compound; case; functional; remark; Ru 3d5/2 binding energy shift relative to the substrate peak [eV]; Ru 3d5/2 core-level shift excluding final-state screening, relative to the same line of the substrate [eV]; relaxation contribution to the Ru 3d5/2 chemical shift with respect to the substrate peak [eV]
clean (110) surface of RuAl; Ru atom (bonded to 7 C, and to 2 Al of the surface) of intact adsorbed tricarbonyl(2,3-dimethylbutadiene)ruthenium, at a coverage of 1.00/nm²; r²SCAN ΔSCF on r²SCAN+rVV10 geometries; "its lab check passed, but had no case like this; at best metastable, as a reacted form is lower; less sure for a transition metal in a compound"; 1.60; 1.33; 0.27